Relaxed structures from a DFT study of interstitial Cu near the interface of SiO2 on Si3N4

They can include metastable forms and reference structures, such as a clean host or a free molecule. Learned potentials proposed many of the starting structures, and made any amorphous part.

A periodic cell (CuH22N162O150Si194, charge +2, net moment 1 μB), relaxed in HSE06:
529
Lattice="11.3 11.3 0 -11.3 11.3 0 0.0291 0.0511 25.4063" pbc="T T T"
O -5.021 10.131 0.138
O 6.303 10.157 0.138
Si 6.848 8.633 0.245
Cu 0.204 16.1 0.214
N 1.802 6.475 0.349
Si -4.413 8.63 0.254
Si -8.074 9.707 0.306
Si 3.216 9.733 0.304
O -0.783 10.595 0.313
O 10.504 10.606 0.324
O -2.177 17.14 0.35
N 1.623 17.643 0.302
O -2.293 5.916 0.356
N -0.574 7.872 0.434
N -0.604 19.197 0.441
Si -1.674 2.275 0.689
Si -1.692 13.498 0.674
O 5.009 5.93 0.779
N -7.131 8.328 0.837
N 4.203 8.377 0.802
O -0.187 14.256 0.844
O 5.007 17.192 0.786
O -0.221 2.956 0.95
N 1.682 9.269 0.882
N 1.685 20.518 0.874
Si 1.203 13.243 1.032
Si 1.152 2.036 1.054
N -7.528 11.126 1.086
N 3.772 11.154 1.089
Si -5.175 16.107 1.084
Si 6.173 16.087 1.081
N -3.009 3.112 1.304
Si 3.479 3.837 1.322
Si -5.795 10.91 1.284
Si 5.506 10.918 1.285
N -2.968 14.393 1.292
Si 3.53 15.134 1.307
Si -1.286 6.62 1.41
Si -1.352 18.017 1.444
N -5.029 12.339 1.615
N 6.271 12.339 1.632
O 2.563 13.861 1.606
O -8.737 13.844 1.665
N -6.204 14.822 1.721
N 5.114 14.811 1.731
N -4.676 7.959 1.83
N 6.62 7.968 1.832
N -2.033 12.163 1.815
N 9.261 12.186 1.818
Si -0.681 11.103 1.877
Si 10.618 11.158 1.886
N -0.094 5.512 2.006
Si 1.528 6.134 1.97
N -0.103 16.828 1.989
Si 1.584 17.493 2.027
Si -3.528 12.896 2.084
Si 7.777 12.908 2.083
N 0.687 0.887 2.207
N 0.653 12.198 2.205
N 2.72 4.965 2.336
N 2.719 16.263 2.304
N -4.178 5.288 2.437
Si -6.26 8.418 2.393
Si 5.023 8.419 2.375
N -4.165 16.592 2.412
Si 1.312 9.185 2.577
Si 1.3 20.524 2.575
Si -5.786 13.462 2.718
Si 5.53 13.451 2.741
Si -3.256 3.9 2.826
N -6.093 10.06 2.8
N 5.2 10.059 2.797
Si -3.261 15.197 2.802
N -0.318 21.087 2.84
N -2.144 7.119 2.896
N -0.315 9.765 2.852
Si -7.543 11.025 2.887
Si 3.755 11.021 2.887
N -2.169 18.442 2.911
Si -3.895 6.927 2.963
H -1.025 9.049 2.958
Si -3.936 18.233 2.97
H -1.04 20.393 2.986
N 1.481 7.542 3.081
N 1.472 18.864 3.083
N 7.08 13.848 3.424
N -4.22 13.854 3.401
Si -0.315 4.62 3.462
H 3.619 6.888 3.473
N -8.915 10.185 3.508
N 2.374 10.197 3.506
Si -0.324 15.907 3.502
H 3.658 18.157 3.49
N -6.99 12.57 3.625
N 4.296 12.574 3.626
N 0.881 3.422 3.735
N -6.897 7.498 3.704
N 4.406 7.482 3.685
N 0.883 14.723 3.693
N -1.81 15.15 3.741
Si 0.713 1.693 3.827
N -1.801 3.844 3.751
Si 2.385 4.238 3.848
Si 0.7 12.988 3.839
Si 2.391 15.532 3.837
H -1.555 1.899 4.119
H -1.581 13.18 4.12
N -0.834 1.266 4.43
N -0.843 12.578 4.443
Si -1.641 6.719 4.534
Si -1.658 18.027 4.548
N -0.137 5.996 4.642
N -4.472 7.388 4.579
N 6.816 7.381 4.585
N -0.139 17.312 4.591
N 2.418 5.664 4.728
Si 1.346 6.915 4.731
N 2.412 16.964 4.702
Si 1.355 18.225 4.745
N -9.334 12.436 4.892
N 1.954 12.444 4.892
N 3.436 3.523 4.989
N 3.426 14.824 4.981
N -2.868 5.558 5.096
Si -9.408 10.716 5.107
Si 1.889 10.712 5.104
Si -7.774 13.161 5.108
Si 3.523 13.158 5.109
N -2.867 16.863 5.096
Si -6.048 7.212 5.173
Si 5.23 7.204 5.168
H -3.894 13.765 5.213
H 7.428 13.759 5.209
Si -2.268 4.03 5.471
Si -2.285 15.33 5.473
N 0.322 10.411 5.667
N 0.324 21.704 5.665
N -2.032 7.775 5.845
Si -1.022 11.6 5.784
Si 10.28 11.605 5.775
Si -3.51 6.85 5.922
Si -3.524 18.152 5.929
N -2.034 19.074 5.851
Si 3.306 4.985 5.963
N 4.868 5.66 6.017
N -3.243 14.016 5.961
N 8.072 14.013 5.965
Si 3.306 16.292 5.955
N 4.863 16.964 6.01
N 1.858 7.694 6.212
N -8.226 10.134 6.232
N 3.071 10.139 6.231
N 1.859 18.991 6.213
N -2.384 10.675 6.269
N 8.918 10.676 6.267
H -0.473 5.038 6.396
H -5.749 10.665 6.413
H 5.549 10.668 6.41
H -0.48 16.342 6.409
N -6.233 8.274 6.558
N 5.059 8.273 6.553
N -1.142 4.332 6.674
N -7.121 12.828 6.677
N 4.173 12.831 6.675
N -1.142 15.624 6.663
Si -7.938 8.523 6.807
Si 3.35 8.52 6.803
Si -2.005 9.08 6.896
Si -2.007 20.387 6.902
Si -7.017 11.127 6.969
Si 4.28 11.127 6.968
N -0.567 0.849 7.306
N -0.568 12.149 7.31
N 2.282 5.164 7.369
N -4.302 6.548 7.388
Si 0.352 10.634 7.38
N 2.271 16.464 7.352
Si -5.513 16.565 7.435
Si 5.791 16.566 7.429
N -4.302 17.849 7.395
Si 0.35 21.937 7.377
Si -3.836 13.782 7.559
Si 7.471 13.787 7.554
N -5.239 14.838 7.647
N 6.062 14.84 7.639
Si 1.83 6.786 7.746
N -3.605 9.154 7.732
N 7.689 9.156 7.727
Si -3.323 10.89 7.748
Si 7.974 10.895 7.744
Si 1.832 18.086 7.752
Si -4.968 8.129 7.858
Si 6.322 8.133 7.855
N -0.542 9.279 7.945
N -4.508 12.164 7.91
N 6.79 12.169 7.907
N -0.542 20.579 7.943
N -9.67 11.504 8.131
N 1.631 11.506 8.132
Si -6.626 13.841 8.088
Si 4.679 13.844 8.085
N 0.584 3.156 8.265
Si -1.049 3.797 8.258
N 3.166 7.686 8.325
N 0.584 14.456 8.257
Si -1.048 15.089 8.254
N 3.17 18.982 8.323
Si 0.531 1.492 8.407
Si 0.533 12.791 8.409
N -2.371 2.71 8.505
N -2.371 14.007 8.499
Si 1.956 4.06 8.631
Si 1.957 15.36 8.624
N -7.089 10.837 8.691
N 4.212 10.842 8.69
N 4.902 5.539 8.849
N 4.9 16.838 8.841
N 0.581 6.945 8.936
N -8.036 14.381 8.874
N 3.266 14.385 8.87
N 0.58 18.247 8.932
N -2.423 11.157 9.181
N 8.873 11.158 9.178
Si -5.641 11.663 9.233
Si 5.66 11.666 9.231
Si 0.239 8.599 9.299
Si 0.239 19.903 9.299
Si 4.298 7.013 9.443
Si -8.712 10.968 9.428
Si 2.589 10.967 9.428
Si 4.305 18.31 9.444
N -5.678 8.14 9.462
N 5.618 8.144 9.46
N -1.08 4.857 9.6
Si -1.891 12.751 9.58
Si 9.407 12.753 9.581
N -1.078 16.155 9.591
H -6.03 16.279 9.608
H 5.267 16.274 9.598
N -6.21 13.151 9.701
N 5.091 13.155 9.698
N 1.688 9.546 9.857
N 1.689 20.844 9.855
N -0.213 1.258 9.961
N -0.211 12.564 9.963
H -1.923 16.131 10.141
N 1.714 16.135 10.15
H -1.913 4.807 10.167
N 1.712 4.832 10.159
Si 0.249 5.739 10.207
Si 0.248 17.039 10.203
N -4.831 10.641 10.286
N 6.467 10.644 10.286
Si -7.739 13.593 10.413
Si 3.562 13.595 10.409
Si -3.248 11.174 10.673
Si 8.051 11.175 10.673
N -8.896 12.291 10.656
N 2.405 12.294 10.655
Si -5.426 9.134 10.844
Si 5.872 9.136 10.843
N -0.394 8.678 10.887
N -0.394 19.977 10.886
N 3.866 6.49 11.031
H -2.498 7.035 11.034
N -2.86 12.872 10.971
N 8.44 12.871 10.972
N 3.868 17.789 11.031
H -2.499 18.336 11.035
Si 2.929 5.02 11.348
Si 2.93 16.319 11.345
Si 0.648 0.854 11.367
Si 0.65 12.154 11.368
Si 1.176 9.207 11.459
Si 1.176 20.507 11.459
N -7.631 14.773 11.703
N 3.671 14.774 11.701
N -0.127 6.252 11.839
Si -1.327 7.534 11.767
N -0.128 17.551 11.834
Si -1.327 18.835 11.766
O -4.242 8.741 11.915
O 7.057 8.743 11.913
N -6.822 9.166 11.907
N 4.477 9.168 11.907
N -2.59 10.755 12.224
N 8.711 10.754 12.223
Si -7.531 7.634 12.316
Si 3.768 7.635 12.315
N -10.347 10.673 12.264
N 0.955 10.674 12.266
N 2.042 8.014 12.392
N 2.042 19.311 12.389
Si -2.216 12.468 12.483
Si 9.085 12.467 12.484
N -0.51 1.59 12.585
N -0.511 12.889 12.586
O 2.237 5.417 12.774
O 2.233 16.713 12.769
Si 1.158 6.616 12.932
O -5.698 16.038 12.932
O 5.601 16.038 12.94
Si 1.157 17.915 12.928
Si -3.853 9.934 12.996
Si 7.446 9.935 12.995
N -5.203 11.057 13.022
N 6.097 11.059 13.022
Si -6.772 14.832 13.249
Si 4.528 14.83 13.249
N -1.693 8.161 13.316
Si -6.679 10.239 13.307
Si 4.621 10.24 13.307
N -1.687 19.462 13.317
H -1.118 8.97 13.523
O -8.028 11.118 13.502
O 3.274 11.121 13.503
H -1.117 20.276 13.519
O -5.89 13.536 13.577
O 5.409 13.536 13.58
N 4.66 7.054 13.748
O -3.258 12.941 13.658
O 8.043 12.939 13.659
N -6.645 7.053 13.754
Si -9.588 10.747 13.785
Si 1.715 10.745 13.787
Si -5.295 5.959 13.923
O -3.848 6.747 13.906
Si -4.787 12.444 13.942
Si 6.514 12.443 13.944
Si -5.289 17.262 13.91
O -3.843 18.052 13.887
Si 0.118 1.882 14.127
Si 0.115 13.176 14.128
O 1.175 3.091 14.199
O 1.169 14.387 14.202
O 0.844 6.889 14.509
Si -2.888 7.94 14.519
O 0.846 18.185 14.507
Si -2.888 19.24 14.515
O 3.596 3.728 14.605
N -3.726 9.442 14.643
N 7.575 9.442 14.643
O -10.36 11.872 14.608
O 0.942 11.87 14.611
O 3.592 15.027 14.602
O 1.527 9.428 14.67
O 1.522 20.728 14.666
N -6.445 9.549 14.89
N 4.856 9.549 14.891
O -1.051 2.142 15.189
Si -6.778 7.923 15.242
Si 4.525 7.921 15.238
O -1.055 13.429 15.191
O -5.1 16.464 15.319
O 6.179 16.463 15.336
Si 2.242 3.296 15.415
Si 2.241 14.589 15.412
Si 1.537 19.326 15.448
Si 1.541 8.026 15.452
O -4.9 11.833 15.456
O 6.4 11.832 15.457
Si -5.007 10.196 15.619
Si 6.293 10.194 15.621
O 3.058 7.633 15.827
O 3.054 18.937 15.831
O -2.178 7.771 15.958
O -2.188 19.062 15.958
O -8.885 13.184 16.249
O 2.424 13.181 16.248
O -5.665 7.407 16.331
O 5.642 7.405 16.323
O 1.54 4.379 16.449
O 1.532 15.668 16.451
Si -4.964 5.981 16.716
Si -4.966 17.274 16.706
Si -1.056 1.992 16.789
O -0.785 5.809 16.835
Si -1.058 13.277 16.79
O -0.791 17.106 16.837
O 0.832 8.251 16.877
O 0.821 19.548 16.872
Si -1.993 6.799 17.23
O -5.135 9.974 17.232
O 6.164 9.974 17.236
O -2.539 12.828 17.178
O 8.753 12.866 17.169
Si -2.003 18.094 17.232
O 0.085 0.967 17.272
O -3.467 6.106 17.325
O 0.095 12.271 17.279
O -3.475 17.4 17.335
Si 0.221 4.673 17.388
Si -9.61 12.205 17.372
Si 1.699 12.202 17.373
Si 0.208 15.961 17.377
O -0.71 3.374 17.508
O -9.332 10.581 17.486
O 1.979 10.584 17.492
O -0.731 14.669 17.503
O -5.827 16.436 17.743
O 5.496 16.454 17.783
Si 1.228 9.258 18.094
Si 1.214 20.56 18.085
O -6.613 14.096 18.378
O 4.698 14.104 18.377
Si -3.327 13.09 18.55
Si -5.46 10.772 18.607
Si 5.848 10.774 18.612
Si 7.983 13.094 18.557
O -4.021 14.551 18.58
O 7.287 14.557 18.628
O -1.642 7.521 18.655
O -0.196 9.702 18.735
O -4.453 11.996 18.729
O 6.848 12.005 18.718
O -9.031 12.871 18.734
O 2.278 12.881 18.733
Si -5.495 15.214 18.726
Si 5.814 15.217 18.75
O -1.641 18.811 18.658
O -0.206 21 18.735
O -6.912 11.465 18.755
O 4.395 11.471 18.766
O 0.604 5.085 18.889
O 0.596 16.361 18.887
Si -7.467 12.943 19.128
Si 3.843 12.95 19.12
O 2.105 8.406 19.19
O 2.081 19.697 19.187
Si -1.317 8.852 19.536
Si -1.322 20.146 19.537
O -2.26 12.825 19.732
O 9.06 12.794 19.716
O -2.731 9.59 19.781
O 8.567 9.581 19.78
O -5.266 9.829 19.92
O 6.042 9.84 19.931
O 3.853 6.58 20.227
O -5.551 15.924 20.172
O 5.706 15.899 20.211
O 3.829 17.866 20.204
Si 0.747 4.97 20.486
Si 2.51 7.476 20.471
Si 0.727 16.262 20.477
Si 2.493 18.767 20.457
O 1.845 3.81 20.732
O -7.372 13.404 20.674
O 3.928 13.431 20.669
Si -3.936 9.84 20.844
O 1.805 15.091 20.772
O 1.323 6.44 20.913
Si 7.373 9.844 20.854
O 1.311 17.721 20.919
O -0.695 8.758 21.049
Si 4.848 5.608 21.077
Si 4.825 16.924 21.084
O -0.697 20.045 21.052
Si -2.355 12.284 21.247
Si 8.968 12.292 21.246
O -0.639 4.548 21.277
O -0.653 15.839 21.291
Si 3.142 3.239 21.506
O -3.65 11.319 21.502
O 7.671 11.32 21.506
Si 3.141 14.556 21.494
O -1.077 11.376 21.632
O 10.238 11.365 21.626
O 2.865 8.468 21.718
O 2.861 19.733 21.719
O -2.337 2.409 22.036
O 4.003 4.538 21.96
O -5.534 6.535 22.005
O 5.817 6.507 21.989
O -4.043 8.707 22.003
O 7.279 8.703 22.009
O 3.939 15.884 21.988
Si -0.472 9.962 22.132
O -2.368 13.704 22.062
Si -0.474 21.256 22.131
Si -1.251 3.554 22.441
O 1.103 10.278 22.383
Si -1.269 14.832 22.43
O 1.103 21.545 22.394
O -8.631 13.763 22.818
O 2.703 13.777 22.831
Si -4.486 7.404 22.867
Si 6.818 7.399 22.868
O -0.013 2.684 22.985
Si 2.177 9.214 22.96
O -0.023 13.942 22.963
Si 2.18 20.489 22.956
O -3.21 6.487 23.268
O -3.191 17.78 23.289
O -1.18 9.459 23.495
O -1.18 20.751 23.5
Si 1.394 14.093 23.648
Si 1.406 2.94 23.669
O -1.957 4.337 23.681
O -1.888 15.634 23.724
O 1.451 4.617 23.756
O 1.272 8.155 23.797
O 1.277 19.405 23.79
O 1.359 15.812 23.946
O 3.673 6.551 24.005
O -8.086 9.787 24.066
O 3.208 9.839 24.062
O 3.661 17.876 24.052
Si -2.952 5.368 24.423
N -5.168 7.786 24.402
N 6.121 7.782 24.39
Si -2.955 16.656 24.428
Si 2.54 5.505 24.578
Si 2.612 16.768 24.566
H -1.749 13.094 24.699
H 9.525 13.15 24.723
O 1.49 1.891 24.904
O 1.474 13.048 24.875
O -4.363 4.767 25.01
O -4.342 16.066 25.036
Si 4.704 7.171 25.123
Si -1.328 9.267 25.082
O 3.425 15.517 25.148
Si -1.368 20.611 25.085
O 3.367 4.247 25.183
Si -6.548 7.168 25.162
Si 1.081 7.99 25.385
O -2.847 8.922 25.389
O 8.436 8.874 25.39
Si 1.034 19.299 25.367
